1. lanthanum titanium ruthenium oxide (LaTiRuO6) (P312, No. 149), bands: r2scan: constrained RPA (on r2SCAN's bands without spin) cRPA Hubbard U for the frontier d bands 2.5 eV, on-site exchange interaction J of the frontier d bands in the constrained random-phase approximation 0.23 eV, U_cRPA/W for the frontier d states 3.01, interionic electron-transfer cost normalised to the hopping-induced spread of the orbitals 4.35
2. Sr(VO)2(PO4)2 (Fdd2, No. 43), bands: r2scan: constrained RPA (on r2SCAN's bands without spin) cRPA Hubbard U for the frontier d bands 3.4 eV, U_cRPA/W for the frontier d states 9.72, interionic electron-transfer cost normalised to the hopping-induced spread of the orbitals 12.24
3. 2H-NbSe2, bands: r2scan: constrained RPA (on r2SCAN's bands without spin) cRPA Hubbard U for the frontier d bands 1.6 eV, on-site exchange interaction J of the frontier d bands in the constrained random-phase approximation 0.20 eV, U_cRPA/W for the frontier d states 0.29, interionic electron-transfer cost normalised to the hopping-induced spread of the orbitals 0.31